DFT results

According to HSE06, the (0001) surface plane of SrMg2Sb2 in P-3m1, No. 164 (Mg termination above Sb, from the bulk band edges) has a VBM depth below vacuum of 4.12 eV.
According to r2SCAN+rVV10, PtO2 in Cmce has a calculated band gap energy Eg of the free-standing monolayer of 2.13 eV, a calculated monolayer direct band gap of 2.61 eV and a calculated Eg (monolayer, with SOC) of 2.14 eV.
At the r2SCAN level, a neutral Ga vacancy in Mn2CoGa in Imm2 (Ga-rich) (remark: ends as Co on Ga's site beside a vacancy of Co) shows a defect formation energy without geometry optimisation of 2.51 eV and a change in total magnetic moment of 2.5 Bohr magnetons.
According to r2SCAN with HSE06 band edges, interstitial H in BeCN2 in I-4m2 has a luminescence band width at 300 K for capture of an electron by the defect with charge 0 of 0.68 eV.